Relaxed structures from a DFT study of SiCl4 adsorbed on Ru/Si-terminated CsCl-type RuSi(110) precovered with 2.1 tmm per nm²

They can include metastable forms and reference structures, such as a clean host or a free molecule. Learned potentials proposed many of the starting structures, and made any amorphous part.

A slab (C8Cl4H12Ru32Si33), relaxed in rev-vdW-DF2 with the first 32 atoms held:
89
Lattice="10.1525 0 0 -3.3842 9.5719 0 0 0 25" pbc="T T F"
Ru 0.846 1.196 6
Si 3.384 1.196 6
Ru 5.922 1.196 6
Si 8.46 1.196 6
Si 0 3.59 6
Ru 2.538 3.59 6
Si 5.076 3.59 6
Ru 7.614 3.59 6
Ru -0.846 5.982 6
Si 1.692 5.982 6
Ru 4.23 5.982 6
Si 6.768 5.982 6
Si -1.692 8.375 6
Ru 0.846 8.375 6
Si 3.384 8.375 6
Ru 5.922 8.375 6
Si 0 0 8.072
Ru 2.538 0 8.072
Si 5.076 0 8.072
Ru 7.614 0 8.072
Ru -0.846 2.393 8.072
Si 1.692 2.393 8.072
Ru 4.23 2.393 8.072
Si 6.768 2.393 8.072
Si -1.692 4.786 8.072
Ru 0.846 4.786 8.072
Si 3.384 4.786 8.072
Ru 5.922 4.786 8.072
Ru -2.538 7.179 8.072
Si 0 7.179 8.072
Ru 2.538 7.179 8.072
Si 5.076 7.179 8.072
Ru 0.881 1.187 10.08
Ru 5.888 1.207 10.08
Ru 2.57 3.574 10.1
Ru 7.594 3.619 10.08
Ru -0.871 6.007 10.1
Ru 4.255 5.958 10.101
Ru 5.944 8.346 10.08
Ru 0.815 8.391 10.101
Si 3.384 1.197 10.215
Si 8.461 1.196 10.167
Si 0.001 3.591 10.159
Si 5.095 3.577 10.235
Si 1.692 5.982 10.172
Si 6.769 5.982 10.215
Si -1.71 8.388 10.235
Si 3.383 8.373 10.158
Ru -0.833 2.41 12.084
Ru 0.843 4.781 12.113
Ru 2.541 7.182 12.113
Ru 4.218 9.553 12.083
Si 5.078 0.013 12.229
Si 1.689 2.38 12.231
Ru 4.231 2.406 12.221
Si 3.344 4.813 12.188
Ru 5.911 4.781 12.221
Si 8.45 4.779 12.231
Ru -2.526 7.184 12.221
Si 0.04 7.15 12.188
Si 5.088 7.186 12.229
Ru -0.848 9.56 12.221
Si 10.066 0.06 12.578
Si 6.854 2.331 12.574
C 10.1 0.033 14.549
C 6.821 2.353 14.546
C 4.336 2.576 14.477
C 5.787 4.624 14.477
C -2.396 7.337 14.478
C -0.95 9.389 14.477
C 5.616 3.207 14.56
C -2.229 8.754 14.561
H 3.481 3.19 14.782
H 4.924 5.226 14.782
H -1.531 6.736 14.781
H -0.094 8.778 14.782
H 2.457 0.836 14.868
H 4.31 1.557 14.868
H 6.739 4.986 14.868
H 6.806 6.972 14.869
H 0.098 1.038 14.96
H 6.668 1.347 14.955
H 7.72 2.831 14.955
H 5.82 9.124 14.959
Cl 0.787 4.656 15.698
Cl 2.713 7.367 15.656
Si 1.728 6.045 16.86
Cl 0.341 7.048 17.966
Cl 3.071 5.11 18.075

A slab (C8Cl4H12Ru32Si33), relaxed in rev-vdW-DF2 with the first 32 atoms held:
89
Lattice="10.1525 0 0 -3.3842 9.5719 0 0 0 25" pbc="T T F"
Ru 0.846 1.196 6
Si 3.384 1.196 6
Ru 5.922 1.196 6
Si 8.46 1.196 6
Si 0 3.59 6
Ru 2.538 3.59 6
Si 5.076 3.59 6
Ru 7.614 3.59 6
Ru -0.846 5.982 6
Si 1.692 5.982 6
Ru 4.23 5.982 6
Si 6.768 5.982 6
Si -1.692 8.375 6
Ru 0.846 8.375 6
Si 3.384 8.375 6
Ru 5.922 8.375 6
Si 0 0 8.072
Ru 2.538 0 8.072
Si 5.076 0 8.072
Ru 7.614 0 8.072
Ru -0.846 2.393 8.072
Si 1.692 2.393 8.072
Ru 4.23 2.393 8.072
Si 6.768 2.393 8.072
Si -1.692 4.786 8.072
Ru 0.846 4.786 8.072
Si 3.384 4.786 8.072
Ru 5.922 4.786 8.072
Ru -2.538 7.179 8.072
Si 0 7.179 8.072
Ru 2.538 7.179 8.072
Si 5.076 7.179 8.072
Ru 0.882 1.187 10.081
Ru 5.888 1.207 10.08
Ru 2.57 3.575 10.1
Ru 7.594 3.62 10.08
Ru -0.871 6.008 10.1
Ru 4.256 5.959 10.1
Ru 5.944 8.346 10.08
Ru 0.815 8.391 10.1
Si 3.384 1.197 10.215
Si 8.461 1.197 10.167
Si 0.002 3.592 10.159
Si 5.095 3.577 10.235
Si 1.692 5.982 10.172
Si 6.769 5.983 10.215
Si -1.71 8.389 10.235
Si 3.384 8.374 10.158
Ru -0.833 2.412 12.084
Ru 0.843 4.782 12.114
Ru 2.541 7.182 12.112
Ru 4.218 9.555 12.083
Si 5.079 0.015 12.227
Si 1.691 2.382 12.233
Ru 4.232 2.407 12.22
Si 3.344 4.814 12.189
Ru 5.912 4.782 12.221
Si 8.451 4.781 12.233
Ru -2.527 7.186 12.22
Si 0.039 7.15 12.189
Si 5.089 7.186 12.227
Ru -0.846 9.56 12.221
Si 10.067 0.061 12.575
Si 6.855 2.333 12.575
C 10.101 0.039 14.547
C 6.821 2.357 14.547
C 4.336 2.579 14.477
C 5.787 4.628 14.477
C -2.4 7.34 14.476
C -0.949 9.389 14.478
C 5.616 3.211 14.56
C -2.229 8.757 14.56
H 3.481 3.194 14.781
H 4.925 5.231 14.782
H -1.537 6.738 14.781
H -0.094 8.775 14.782
H 2.46 0.835 14.869
H 4.311 1.562 14.869
H 6.739 4.99 14.868
H 6.8 6.978 14.867
H 0.101 1.045 14.956
H 6.667 1.352 14.958
H 7.72 2.834 14.956
H 5.821 9.132 14.958
Cl 2.746 7.552 15.642
Cl 0.848 4.823 15.743
Si 1.881 6.171 16.874
Cl 3.339 5.2 17.916
Cl 0.599 7.112 18.148

A slab (C8Cl4H12Ru32Si33), relaxed in rev-vdW-DF2 with the first 32 atoms held:
89
Lattice="10.1525 0 0 -3.3842 9.5719 0 0 0 25" pbc="T T F"
Ru 0.846 1.196 6
Si 3.384 1.196 6
Ru 5.922 1.196 6
Si 8.46 1.196 6
Si 0 3.59 6
Ru 2.538 3.59 6
Si 5.076 3.59 6
Ru 7.614 3.59 6
Ru -0.846 5.982 6
Si 1.692 5.982 6
Ru 4.23 5.982 6
Si 6.768 5.982 6
Si -1.692 8.375 6
Ru 0.846 8.375 6
Si 3.384 8.375 6
Ru 5.922 8.375 6
Si 0 0 8.072
Ru 2.538 0 8.072
Si 5.076 0 8.072
Ru 7.614 0 8.072
Ru -0.846 2.393 8.072
Si 1.692 2.393 8.072
Ru 4.23 2.393 8.072
Si 6.768 2.393 8.072
Si -1.692 4.786 8.072
Ru 0.846 4.786 8.072
Si 3.384 4.786 8.072
Ru 5.922 4.786 8.072
Ru -2.538 7.179 8.072
Si 0 7.179 8.072
Ru 2.538 7.179 8.072
Si 5.076 7.179 8.072
Ru 0.877 1.181 10.1
Ru 5.901 1.226 10.08
Ru 2.563 3.565 10.1
Ru 7.59 3.614 10.1
Ru -0.877 5.998 10.101
Ru 4.251 5.953 10.081
Ru 0.811 8.385 10.08
Ru 5.957 8.365 10.08
Si 3.402 1.184 10.234
Si 8.462 1.198 10.159
Si 0 3.589 10.172
Si 5.076 3.59 10.215
Si 1.691 5.981 10.159
Si 6.75 5.995 10.235
Si -1.692 8.375 10.215
Si 3.384 8.376 10.166
Ru 7.627 0.018 12.084
Ru 9.304 2.389 12.113
Ru 0.849 4.789 12.113
Ru 2.525 7.161 12.084
Ru 2.539 0.013 12.22
Si 1.653 2.421 12.189
Ru 4.219 2.387 12.22
Si 6.758 2.387 12.23
Si -1.653 4.758 12.189
Si 3.395 4.792 12.23
Ru 5.934 4.791 12.221
Si 0.002 7.191 12.23
Ru 7.613 7.166 12.221
Si 6.766 9.56 12.23
Si 4.99 7.239 12.572
Si 1.778 9.511 12.575
C 2.644 0.182 14.476
C 4.094 2.232 14.476
C 6.058 4.947 14.477
C 7.507 6.997 14.477
C 5.021 7.218 14.544
C 1.746 9.534 14.546
C 3.924 0.815 14.559
C 6.227 6.365 14.559
H 1.789 0.795 14.781
H 3.231 2.834 14.78
H 6.922 4.346 14.783
H -1.791 6.384 14.783
H 5.046 2.594 14.867
H 5.106 4.585 14.868
H -2.622 8.016 14.868
H -0.765 8.736 14.867
H 6.027 0.44 14.957
H 4.123 6.738 14.953
H 5.172 8.223 14.954
H 1.593 8.528 14.956
Cl 9.177 2.246 15.697
Cl 0.937 4.966 15.697
Si 0.106 3.518 16.871
Cl 1.591 2.474 17.798
Cl -1.122 4.381 18.249

A slab (C8Cl4H12Ru32Si33), relaxed in rev-vdW-DF2 with the first 32 atoms held:
89
Lattice="10.1525 0 0 -3.3842 9.5719 0 0 0 25" pbc="T T F"
Ru 0.846 1.196 6
Si 3.384 1.196 6
Ru 5.922 1.196 6
Si 8.46 1.196 6
Si 0 3.59 6
Ru 2.538 3.59 6
Si 5.076 3.59 6
Ru 7.614 3.59 6
Ru -0.846 5.982 6
Si 1.692 5.982 6
Ru 4.23 5.982 6
Si 6.768 5.982 6
Si -1.692 8.375 6
Ru 0.846 8.375 6
Si 3.384 8.375 6
Ru 5.922 8.375 6
Si 0 0 8.072
Ru 2.538 0 8.072
Si 5.076 0 8.072
Ru 7.614 0 8.072
Ru -0.846 2.393 8.072
Si 1.692 2.393 8.072
Ru 4.23 2.393 8.072
Si 6.768 2.393 8.072
Si -1.692 4.786 8.072
Ru 0.846 4.786 8.072
Si 3.384 4.786 8.072
Ru 5.922 4.786 8.072
Ru -2.538 7.179 8.072
Si 0 7.179 8.072
Ru 2.538 7.179 8.072
Si 5.076 7.179 8.072
Ru 0.877 1.181 10.1
Ru 5.901 1.226 10.08
Ru 2.563 3.565 10.1
Ru 7.589 3.614 10.1
Ru -0.878 5.998 10.101
Ru 4.251 5.953 10.081
Ru 0.811 8.385 10.08
Ru 5.957 8.365 10.081
Si 3.402 1.184 10.234
Si 8.462 1.199 10.159
Si 0 3.59 10.172
Si 5.076 3.59 10.215
Si 1.691 5.981 10.159
Si 6.751 5.995 10.235
Si -1.692 8.375 10.215
Si 3.384 8.376 10.166
Ru 7.627 0.019 12.083
Ru 9.304 2.39 12.114
Ru 0.848 4.79 12.113
Ru 2.525 7.161 12.083
Ru 2.54 0.012 12.22
Si 1.652 2.421 12.19
Ru 4.219 2.387 12.22
Si 6.758 2.387 12.23
Si -1.653 4.758 12.19
Si 3.394 4.792 12.229
Ru 5.933 4.791 12.22
Si 0.002 7.191 12.23
Ru 7.613 7.166 12.221
Si 6.767 9.561 12.23
Si 4.991 7.24 12.569
Si 1.778 9.512 12.575
C 2.644 0.182 14.476
C 4.093 2.233 14.475
C 6.054 4.95 14.476
C 7.504 6.999 14.477
C 5.019 7.221 14.542
C 1.745 9.535 14.546
C 3.923 0.816 14.559
C 6.224 6.368 14.558
H 1.788 0.795 14.78
H 3.229 2.835 14.78
H 6.917 4.349 14.783
H -1.794 6.385 14.783
H 5.044 2.596 14.867
H 5.101 4.588 14.866
H -2.623 8.018 14.867
H 5.171 8.228 14.95
H -0.765 8.736 14.867
H 6.027 0.442 14.957
H 4.12 6.743 14.951
H 1.593 8.529 14.957
Cl 9.139 2.28 15.711
Cl 0.933 4.976 15.695
Si 0.112 3.525 16.873
Cl 1.607 2.454 17.751
Cl -1.068 4.388 18.293

A slab (C8Cl4H12Ru32Si33), relaxed in rev-vdW-DF2 with the first 32 atoms held:
89
Lattice="10.1525 0 0 -3.3842 9.5719 0 0 0 25" pbc="T T F"
Ru 0.846 1.196 6
Si 3.384 1.196 6
Ru 5.922 1.196 6
Si 8.46 1.196 6
Si 0 3.59 6
Ru 2.538 3.59 6
Si 5.076 3.59 6
Ru 7.614 3.59 6
Ru -0.846 5.982 6
Si 1.692 5.982 6
Ru 4.23 5.982 6
Si 6.768 5.982 6
Si -1.692 8.375 6
Ru 0.846 8.375 6
Si 3.384 8.375 6
Ru 5.922 8.375 6
Si 0 0 8.072
Ru 2.538 0 8.072
Si 5.076 0 8.072
Ru 7.614 0 8.072
Ru -0.846 2.393 8.072
Si 1.692 2.393 8.072
Ru 4.23 2.393 8.072
Si 6.768 2.393 8.072
Si -1.692 4.786 8.072
Ru 0.846 4.786 8.072
Si 3.384 4.786 8.072
Ru 5.922 4.786 8.072
Ru -2.538 7.179 8.072
Si 0 7.179 8.072
Ru 2.538 7.179 8.072
Si 5.076 7.179 8.072
Ru 0.814 1.222 10.11
Ru 5.916 1.196 10.121
Ru 2.557 3.552 10.082
Ru 7.611 3.597 10.121
Ru -0.843 5.984 10.073
Ru 4.271 5.977 10.082
Ru 0.847 8.371 10.073
Ru 5.888 8.395 10.106
Si 3.369 1.185 10.171
Si 8.475 1.187 10.25
Si 0.017 3.605 10.174
Si 1.72 5.965 10.165
Si 6.772 6 10.171
Si -1.709 8.386 10.155
Si 3.377 8.355 10.173
Si 5.045 3.611 10.262
Si 6.768 2.394 12.113
Ru 0.855 4.807 12.103
Ru -2.518 7.169 12.097
Ru 2.528 7.171 12.105
Ru -0.83 9.548 12.095
Ru 7.598 -0.001 12.23
Ru -0.85 2.423 12.227
Si 1.704 2.419 12.194
Ru 4.221 2.381 12.237
Si -1.686 4.788 12.238
Ru 5.923 4.796 12.239
Si 0.002 7.178 12.213
Si 5.058 7.162 12.202
Si 1.695 9.568 12.24
Si -3.297 9.509 12.515
Si 3.286 4.86 12.707
C 7.757 0.199 14.464
C 9.047 0.835 14.534
C 9.198 2.26 14.477
C 4.419 2.486 14.49
C 5.867 4.544 14.482
C -3.289 9.556 14.507
C 4.58 3.908 14.614
C 3.386 4.758 14.68
H 6.924 0.819 14.809
H 5.298 1.896 14.765
H 8.329 2.834 14.811
H 6.716 3.914 14.764
H 1.005 0.462 14.89
H 3.494 2.079 14.91
H -0.011 2.654 14.867
H 5.931 5.548 14.913
H 6.724 8.553 14.926
H 4.337 8.756 14.873
H 2.491 4.272 15.087
H 3.548 5.753 15.109
Cl -1.258 6.222 15.803
Cl 1.473 8.13 15.769
Si -0.041 7.41 16.925
Cl -1.119 8.973 17.667
Cl 0.739 6.316 18.456

A slab (C8H12Ru32Si32), relaxed in rev-vdW-DF2 with the first 32 atoms held:
84
Lattice="10.1525 0 0 -3.3842 9.5719 0 0 0 25" pbc="T T F"
Ru 0.846 1.196 6
Si 3.384 1.196 6
Ru 5.922 1.196 6
Si 8.46 1.196 6
Si 0 3.59 6
Ru 2.538 3.59 6
Si 5.076 3.59 6
Ru 7.614 3.59 6
Ru -0.846 5.982 6
Si 1.692 5.982 6
Ru 4.23 5.982 6
Si 6.768 5.982 6
Si -1.692 8.375 6
Ru 0.846 8.375 6
Si 3.384 8.375 6
Ru 5.922 8.375 6
Si 0 0 8.072
Ru 2.538 0 8.072
Si 5.076 0 8.072
Ru 7.614 0 8.072
Ru -0.846 2.393 8.072
Si 1.692 2.393 8.072
Ru 4.23 2.393 8.072
Si 6.768 2.393 8.072
Si -1.692 4.786 8.072
Ru 0.846 4.786 8.072
Si 3.384 4.786 8.072
Ru 5.922 4.786 8.072
Ru -2.538 7.179 8.072
Si 0 7.179 8.072
Ru 2.538 7.179 8.072
Si 5.076 7.179 8.072
Ru 0.876 1.181 10.099
Ru 5.901 1.225 10.082
Ru 2.563 3.566 10.099
Ru 7.59 3.612 10.099
Ru -0.876 5.998 10.099
Ru 4.252 5.954 10.082
Ru 0.812 8.386 10.082
Ru 5.956 8.364 10.082
Si 3.4 1.185 10.23
Si 8.464 1.201 10.162
Si 0 3.589 10.174
Si 5.076 3.59 10.213
Si 1.689 5.978 10.162
Si 6.753 5.994 10.231
Si -1.692 8.375 10.213
Si 3.384 8.376 10.164
Ru 7.628 0.019 12.079
Ru -0.846 2.393 12.119
Ru 0.846 4.786 12.119
Ru 2.524 7.16 12.079
Ru 2.538 0.013 12.215
Si 1.651 2.422 12.198
Ru 4.218 2.388 12.215
Si 6.765 2.393 12.232
Si -1.651 4.757 12.198
Si 3.388 4.785 12.231
Ru 5.935 4.79 12.215
Si -0.001 7.182 12.232
Ru 7.615 7.166 12.216
Si -3.383 9.569 12.231
Si 4.995 7.236 12.536
Si 1.774 9.514 12.538
C 2.662 0.169 14.468
C 3.944 0.8 14.541
C 4.113 2.219 14.468
C 6.039 4.96 14.469
C 6.207 6.379 14.54
C 7.488 7.011 14.47
C 5 7.232 14.51
C 1.766 9.519 14.512
H 1.811 0.782 14.781
H 3.25 2.818 14.781
H 6.902 4.363 14.783
H -1.813 6.397 14.784
H 6.05 0.425 14.917
H 5.067 2.581 14.855
H 5.085 4.598 14.856
H 4.1 6.754 14.914
H -2.642 8.031 14.856
H 5.15 8.24 14.914
H 1.616 8.511 14.916
H -0.745 8.721 14.855
